According to transition-state theory on r²SCAN-D4//PBE0-D3(BJ), the gas-phase reaction InMe2(NHiPr) → InHMe2 + HN=CMe2 (remark: not checked against measurements) has a log10 of the high-pressure-limit rate constant in s⁻¹ at 200 °C of 1.2, a log10 of the high-pressure-limit rate constant in s⁻¹ at 300 °C of 3.3 and a log10 of the high-pressure-limit rate constant in s⁻¹ at 400 °C of 4.8. According to transition-state theory on r²SCAN-D4//PBE0-D3(BJ), the gas-phase reaction GaMe2(NHEt) → GaMe2(NH2) + C2H4 (remark: not checked against measurements; a lower saddle may have been missed) has a log10 of the high-pressure-limit rate constant in s⁻¹ at 200 °C of -17.3, a log10 of the high-pressure-limit rate constant in s⁻¹ at 300 °C of -11.9 and a log10 of the high-pressure-limit rate constant in s⁻¹ at 400 °C of -8.1. At the transition-state theory on ωB97M(2)//PBE0-D3(BJ) level, the gas-phase reaction ZrCl3(NHMe) → ZrHCl3 + HN=CH2 (remark: not checked against measurements; the saddle lies below the separated products) shows a log10 of the high-pressure-limit rate constant in s⁻¹ at 200 °C of -8.7, a log10 of the high-pressure-limit rate constant in s⁻¹ at 300 °C of -4.3 and a log10 of the high-pressure-limit rate constant in s⁻¹ at 400 °C of -1.7. At the transition-state theory on ωB97M(2)//PBE0-D3(BJ) level, the gas-phase reaction BH2(OEt) → BH3 + MeCHO (remark: not checked against measurements; the saddle lies below the separated products) shows a log10 of the high-pressure-limit rate constant in s⁻¹ at 200 °C of -9.6, a log10 of the high-pressure-limit rate constant in s⁻¹ at 300 °C of -5.5 and a log10 of the high-pressure-limit rate constant in s⁻¹ at 400 °C of -2.7. According to transition-state theory on CCSD(T)//PBE0-D3(BJ), the gas-phase reaction ZrCp2(NMe2)2 → ZrCp2H(NMe2) + MeN=CH2 (remark: not checked against measurements) has a log10 of the high-pressure-limit rate constant in s⁻¹ at 200 °C of -9.4, a log10 of the high-pressure-limit rate constant in s⁻¹ at 300 °C of -5.5 and a log10 of the high-pressure-limit rate constant in s⁻¹ at 400 °C of -2.7. According to transition-state theory on r²SCAN-D4//PBE0-D3(BJ), the gas-phase reaction Zr(iBu)Cl3 → ZrHCl3 + Me2C=CH2 (remark: not checked against measurements; the saddle lies below the separated products) has a log10 of the high-pressure-limit rate constant in s⁻¹ at 200 °C of 2.3, a log10 of the high-pressure-limit rate constant in s⁻¹ at 300 °C of 4.2 and a log10 of the high-pressure-limit rate constant in s⁻¹ at 400 °C of 5.6. At the transition-state theory on ωB97M(2)//PBE0-D3(BJ) level, the gas-phase reaction BMe2(OEt) → BMe2(OH) + C2H4 (remark: not checked against measurements) shows a log10 of the high-pressure-limit rate constant in s⁻¹ at 200 °C of -16.4, a log10 of the high-pressure-limit rate constant in s⁻¹ at 300 °C of -11.2 and a log10 of the high-pressure-limit rate constant in s⁻¹ at 400 °C of -7.4. According to transition-state theory on r²SCAN-D4//PBE0-D3(BJ), the gas-phase reaction GeMe3(OiPr) → GeMe3(OH) + propene (remark: not checked against measurements) has a log10 of the high-pressure-limit rate constant in s⁻¹ at 200 °C of -13.0, a log10 of the high-pressure-limit rate constant in s⁻¹ at 300 °C of -8.3 and a log10 of the high-pressure-limit rate constant in s⁻¹ at 400 °C of -5.0. At the transition-state theory on ωB97M-V//PBE0-D3(BJ) level, the gas-phase reaction GeH3Me → GeH2 + CH4 (remark: not checked against measurements) shows a log10 of the high-pressure-limit rate constant in s⁻¹ at 200 °C of -14.4, a log10 of the high-pressure-limit rate constant in s⁻¹ at 300 °C of -9.4 and a log10 of the high-pressure-limit rate constant in s⁻¹ at 400 °C of -5.9. At the transition-state theory on ωB97M-V//PBE0-D3(BJ) level, the gas-phase reaction RhHI2 → RhI + HI (remark: not checked against measurements; the saddle lies below the separated products; unsure, as CCSD(T) disagrees; a ground state's spin is unsure; spin-orbit coupling is treated only roughly; spin-contaminated; the program warned about an electronic state; the products need a change of spin) shows a log10 of the high-pressure-limit rate constant in s⁻¹ at 200 °C of 2.0, a log10 of the high-pressure-limit rate constant in s⁻¹ at 300 °C of 4.5 and a log10 of the high-pressure-limit rate constant in s⁻¹ at 400 °C of 6.0. At the transition-state theory on PBE0-D3(BJ) level, the gas-phase reaction Ti(NHEt)(NMe2)3 → Ti(NH2)(NMe2)3 + C2H4 (remark: not checked against measurements) shows a log10 of the high-pressure-limit rate constant in s⁻¹ at 200 °C of -16.4, a log10 of the high-pressure-limit rate constant in s⁻¹ at 300 °C of -11.2 and a log10 of the high-pressure-limit rate constant in s⁻¹ at 400 °C of -7.6. According to transition-state theory on ωB97M(2)//PBE0-D3(BJ), the gas-phase reaction Sn(NEtMe)4 → Sn(NHMe)(NEtMe)3 + C2H4 (remark: not checked against measurements) has a log10 of the high-pressure-limit rate constant in s⁻¹ at 200 °C of -15.8, a log10 of the high-pressure-limit rate constant in s⁻¹ at 300 °C of -10.7 and a log10 of the high-pressure-limit rate constant in s⁻¹ at 400 °C of -7.1. According to transition-state theory on CCSD(T)//PBE0-D3(BJ), the gas-phase reaction SiCl3(NiPr2) → SiHCl3 + iPrN=CMe2 (remark: not checked against measurements) has a log10 of the high-pressure-limit rate constant in s⁻¹ at 200 °C of -18.1, a log10 of the high-pressure-limit rate constant in s⁻¹ at 300 °C of -12.6 and a log10 of the high-pressure-limit rate constant in s⁻¹ at 400 °C of -8.8. At the transition-state theory on ωB97M-V//PBE0-D3(BJ) level, the gas-phase reaction Sn(OMe)2 → SnH(OMe) + HCHO (remark: not checked against measurements; the saddle lies below the separated products) shows a log10 of the high-pressure-limit rate constant in s⁻¹ at 200 °C of -2.6, a log10 of the high-pressure-limit rate constant in s⁻¹ at 300 °C of 0.2 and a log10 of the high-pressure-limit rate constant in s⁻¹ at 400 °C of 2.3. At the transition-state theory on ωB97M(2)//PBE0-D3(BJ) level, the gas-phase reaction PH2F → PH + HF (remark: not checked against measurements; the program warned about an electronic state; the products need a change of spin) shows a log10 of the high-pressure-limit rate constant in s⁻¹ at 200 °C of -20.6, a log10 of the high-pressure-limit rate constant in s⁻¹ at 300 °C of -14.5 and a log10 of the high-pressure-limit rate constant in s⁻¹ at 400 °C of -10.2. At the transition-state theory on r²SCAN-D4//PBE0-D3(BJ) level, the gas-phase reaction Cd(OEt)2 → CdH(OEt) + MeCHO (remark: not checked against measurements) shows a log10 of the high-pressure-limit rate constant in s⁻¹ at 200 °C of -1.2, a log10 of the high-pressure-limit rate constant in s⁻¹ at 300 °C of 1.3 and a log10 of the high-pressure-limit rate constant in s⁻¹ at 400 °C of 3.1. At the transition-state theory on r²SCAN-D4//PBE0-D3(BJ) level, the gas-phase reaction Mg(NEt2)2 → MgH(NEt2) + EtN=CHMe (remark: not checked against measurements; the saddle lies below the separated products) shows a log10 of the high-pressure-limit rate constant in s⁻¹ at 200 °C of 0.8, a log10 of the high-pressure-limit rate constant in s⁻¹ at 300 °C of 3.1 and a log10 of the high-pressure-limit rate constant in s⁻¹ at 400 °C of 4.7. According to transition-state theory on r²SCAN-D4//PBE0-D3(BJ), the gas-phase reaction AlEtCl2 → AlHCl2 + C2H4 (remark: not checked against measurements) has a log10 of the high-pressure-limit rate constant in s⁻¹ at 200 °C of -3.1, a log10 of the high-pressure-limit rate constant in s⁻¹ at 300 °C of -0.4 and a log10 of the high-pressure-limit rate constant in s⁻¹ at 400 °C of 1.6. According to transition-state theory on CCSD(T)//PBE0-D3(BJ), the gas-phase reaction BCl2(NiPr2) → BCl2(NHiPr) + propene (remark: not checked against measurements) has a log10 of the high-pressure-limit rate constant in s⁻¹ at 200 °C of -21.2, a log10 of the high-pressure-limit rate constant in s⁻¹ at 300 °C of -15.0 and a log10 of the high-pressure-limit rate constant in s⁻¹ at 400 °C of -10.6. According to transition-state theory on ωB97M(2)//PBE0-D3(BJ), the gas-phase reaction Si(NHiPr)(NMe2)3 → SiH(NMe2)3 + HN=CMe2 (remark: not checked against measurements) has a log10 of the high-pressure-limit rate constant in s⁻¹ at 200 °C of -21.5, a log10 of the high-pressure-limit rate constant in s⁻¹ at 300 °C of -15.5 and a log10 of the high-pressure-limit rate constant in s⁻¹ at 400 °C of -11.3. At the transition-state theory on ωB97M-V//PBE0-D3(BJ) level, the gas-phase reaction Pb(NEtMe)4 → Pb(NHMe)(NEtMe)3 + C2H4 (remark: not checked against measurements) shows a log10 of the high-pressure-limit rate constant in s⁻¹ at 200 °C of -15.2, a log10 of the high-pressure-limit rate constant in s⁻¹ at 300 °C of -10.2 and a log10 of the high-pressure-limit rate constant in s⁻¹ at 400 °C of -6.7. According to transition-state theory on PBE0-D3(BJ), the gas-phase reaction ZrCp(OtBu)3 → ZrCp(OH)(OtBu)2 + Me2C=CH2 (remark: not checked against measurements) has a log10 of the high-pressure-limit rate constant in s⁻¹ at 200 °C of -14.3, a log10 of the high-pressure-limit rate constant in s⁻¹ at 300 °C of -9.5 and a log10 of the high-pressure-limit rate constant in s⁻¹ at 400 °C of -6.2. At the transition-state theory on CCSD(T)//PBE0-D3(BJ) level, the gas-phase reaction SnH3(OiPr) → SnH3(OH) + propene (remark: not checked against measurements) shows a log10 of the high-pressure-limit rate constant in s⁻¹ at 200 °C of -14.7, a log10 of the high-pressure-limit rate constant in s⁻¹ at 300 °C of -9.7 and a log10 of the high-pressure-limit rate constant in s⁻¹ at 400 °C of -6.2. According to transition-state theory on ωB97M-V//PBE0-D3(BJ), the gas-phase reaction GaCl2(NHEt) → GaCl2(NH2) + C2H4 (remark: not checked against measurements) has a log10 of the high-pressure-limit rate constant in s⁻¹ at 200 °C of -22.1, a log10 of the high-pressure-limit rate constant in s⁻¹ at 300 °C of -15.9 and a log10 of the high-pressure-limit rate constant in s⁻¹ at 400 °C of -11.5. At the transition-state theory on ωB97M-V//PBE0-D3(BJ) level, the gas-phase reaction PH2(SMe) → PH + MeSH (remark: not checked against measurements; the saddle lies below the separated products; the products need a change of spin) shows a log10 of the high-pressure-limit rate constant in s⁻¹ at 200 °C of -11.5, a log10 of the high-pressure-limit rate constant in s⁻¹ at 300 °C of -7.1 and a log10 of the high-pressure-limit rate constant in s⁻¹ at 400 °C of -4.0. At the transition-state theory on r²SCAN-D4//PBE0-D3(BJ) level, the gas-phase reaction BH2(iPr) → BH3 + propene (remark: not checked against measurements; the saddle lies below the separated products) shows a log10 of the high-pressure-limit rate constant in s⁻¹ at 200 °C of 3.1, a log10 of the high-pressure-limit rate constant in s⁻¹ at 300 °C of 5.6 and a log10 of the high-pressure-limit rate constant in s⁻¹ at 400 °C of 7.4. At the transition-state theory on PBE0-D3(BJ) level, the gas-phase reaction GaMe2(tBu) → GaHMe2 + Me2C=CH2 (remark: not checked against measurements) shows a log10 of the high-pressure-limit rate constant in s⁻¹ at 200 °C of -4.1, a log10 of the high-pressure-limit rate constant in s⁻¹ at 300 °C of -1.3 and a log10 of the high-pressure-limit rate constant in s⁻¹ at 400 °C of 0.8. At the transition-state theory on CCSD(T)//PBE0-D3(BJ) level, the gas-phase reaction TeH(vinyl) → Te + C2H4 (remark: not checked against measurements; the products need a change of spin) shows a log10 of the high-pressure-limit rate constant in s⁻¹ at 200 °C of -1.8, a log10 of the high-pressure-limit rate constant in s⁻¹ at 300 °C of 0.7 and a log10 of the high-pressure-limit rate constant in s⁻¹ at 400 °C of 2.5. According to transition-state theory on ωB97M-V//PBE0-D3(BJ), the gas-phase reaction Zr(NHEt)(NMe2)3 → Zr(NH2)(NMe2)3 + C2H4 (remark: not checked against measurements) has a log10 of the high-pressure-limit rate constant in s⁻¹ at 200 °C of -17.0, a log10 of the high-pressure-limit rate constant in s⁻¹ at 300 °C of -11.7 and a log10 of the high-pressure-limit rate constant in s⁻¹ at 400 °C of -8.0. At the transition-state theory on r²SCAN-D4//PBE0-D3(BJ) level, the gas-phase reaction MoO(OiPr)4 → MoO(OH)(OiPr)3 + propene (remark: not checked against measurements) shows a log10 of the high-pressure-limit rate constant in s⁻¹ at 200 °C of -9.1, a log10 of the high-pressure-limit rate constant in s⁻¹ at 300 °C of -5.0 and a log10 of the high-pressure-limit rate constant in s⁻¹ at 400 °C of -2.2. At the transition-state theory on ωB97M-V//PBE0-D3(BJ) level, the gas-phase reaction AlH2Ph → AlH + C6H6 (remark: not checked against measurements) shows a log10 of the high-pressure-limit rate constant in s⁻¹ at 200 °C of -19.8, a log10 of the high-pressure-limit rate constant in s⁻¹ at 300 °C of -13.9 and a log10 of the high-pressure-limit rate constant in s⁻¹ at 400 °C of -9.8. According to transition-state theory on CCSD(T)//ωB97M-V, the gas-phase reaction BH2(NMe2) → BH3 + MeN=CH2 (remark: not checked against measurements; the saddle lies below the separated products) has a log10 of the high-pressure-limit rate constant in s⁻¹ at 200 °C of -12.3, a log10 of the high-pressure-limit rate constant in s⁻¹ at 300 °C of -7.7 and a log10 of the high-pressure-limit rate constant in s⁻¹ at 400 °C of -4.4.